With rev-vdW-DF2, we obtain for Ca2MoO5 (I4mm) an energy at which optical absorption first reaches 10 per micrometre of 3.417 eV, an optical reflectivity at a wavelength of 589 nm of 13.41 %, a refractive index at 589 nm of 2.156, an extinction coefficient κ (λ = 589 nm) of 0.000, a refractive index at 193 nm of 2.115 and an extinction coefficient κ (λ = 193 nm) of 0.984. With r2SCAN+rVV10, we obtain for S1 Sn1 (P2₁/m, #11) an energy at which optical absorption first reaches 10 per micrometre of 1.356 eV, an optical reflectivity at a wavelength of 589 nm of 46.76 %, a refractive index at 589 nm of 4.708, an extinction coefficient κ (λ = 589 nm) of 1.670, a refractive index at 193 nm of 1.285 and an extinction coefficient κ (λ = 193 nm) of 2.128. Experiment gives S1 Sn1 (orthorhombic) a refractive index of 3.6 (single crystal, infrared, extrapolated to zero wavelength, excluding lattice and free-carrier parts, infrared reflection). With DFT-HSE06, we obtain for Ir2 Li1 Na1 Sn2 Ti2 (P4̄m2, #115) an energy at which optical absorption first reaches 10 per micrometre of 2.209 eV, an optical reflectivity at a wavelength of 589 nm of 45.38 %, a refractive index at 589 nm of 5.126, an extinction coefficient κ (λ = 589 nm) of 0.127, a refractive index at 193 nm of 1.691 and an extinction coefficient κ (λ = 193 nm) of 2.605. Calculations on YAgTiS4 (Imma) with DFT-HSE06 yield an energy at which optical absorption first reaches 10 per micrometre of 2.194 eV, an optical reflectivity at a wavelength of 589 nm of 29.55 %, a refractive index at 589 nm of 3.348, an extinction coefficient κ (λ = 589 nm) of 0.327, a refractive index at 193 nm of 1.943 and an extinction coefficient κ (λ = 193 nm) of 1.190. Calculations on ScIn3Cr2O12 (Amm2) with DFT-r2SCAN yield an energy at which optical absorption first reaches 10 per micrometre of 2.739 eV, an optical reflectivity at a wavelength of 589 nm of 20.80 %, a refractive index at 589 nm of 2.677, an extinction coefficient κ (λ = 589 nm) of 0.000, a refractive index at 193 nm of 1.874 and an extinction coefficient κ (λ = 193 nm) of 0.935. With DFT-HSE06, we obtain for Cu2 Hg1 Se2 Si1 Te2 (Aem2, #39) an energy at which optical absorption first reaches 10 per micrometre of 2.073 eV, an optical reflectivity at a wavelength of 589 nm of 35.79 %, a refractive index at 589 nm of 3.904, an extinction coefficient κ (λ = 589 nm) of 0.521, a refractive index at 193 nm of 2.099 and an extinction coefficient κ (λ = 193 nm) of 1.865. Calculations on Ag1 Ga1 Mg2 Se4 (I4̄2m, #121) with DFT (LDA) yield an energy at which optical absorption first reaches 10 per micrometre of 2.450 eV, an optical reflectivity at a wavelength of 589 nm of 25.50 %, a refractive index at 589 nm of 3.021, an extinction coefficient κ (λ = 589 nm) of 0.224, a refractive index at 193 nm of 2.287 and an extinction coefficient κ (λ = 193 nm) of 2.038. Calculations on Sr3Nb2O8 (R-3m) with DFT-r2SCAN yield an energy at which optical absorption first reaches 10 per micrometre of 5.632 eV, an optical reflectivity at a wavelength of 589 nm of 10.96 %, a refractive index at 589 nm of 1.990, an extinction coefficient κ (λ = 589 nm) of 0.000, a refractive index at 193 nm of 2.203 and an extinction coefficient κ (λ = 193 nm) of 1.106. Calculations on Pb8Se3TeS4 (Pm) with DFT-r2SCAN yield an energy at which optical absorption first reaches 10 per micrometre of 1.642 eV, an optical reflectivity at a wavelength of 589 nm of 47.58 %, a refractive index at 589 nm of 5.155, an extinction coefficient κ (λ = 589 nm) of 1.204, a refractive index at 193 nm of 0.903 and an extinction coefficient κ (λ = 193 nm) of 1.483. With PBEsol+D3, we obtain for Zn2SnSe4 (P-42m) an energy at which optical absorption first reaches 10 per micrometre of 1.893 eV, an optical reflectivity at a wavelength of 589 nm of 28.46 %, a refractive index at 589 nm of 3.160, an extinction coefficient κ (λ = 589 nm) of 0.601, a refractive index at 193 nm of 1.958 and an extinction coefficient κ (λ = 193 nm) of 2.266. With DFT-HSE06, we obtain for C4 N8 Si1 Sn1 (P4̄3m, #215) an energy at which optical absorption first reaches 10 per micrometre of 6.012 eV, an optical reflectivity at a wavelength of 589 nm of 4.530 %, a refractive index at 589 nm of 1.541, an extinction coefficient κ (λ = 589 nm) of 0.000, a refractive index at 193 nm of 2.318 and an extinction coefficient κ (λ = 193 nm) of 1.090. With DFT-HSE06, we obtain for BaSiN2 (I-42d) an energy at which optical absorption first reaches 10 per micrometre of 3.959 eV, an optical reflectivity at a wavelength of 589 nm of 15.45 %, a refractive index at 589 nm of 2.295, an extinction coefficient κ (λ = 589 nm) of 0.000, a refractive index at 193 nm of 2.583 and an extinction coefficient κ (λ = 193 nm) of 0.906.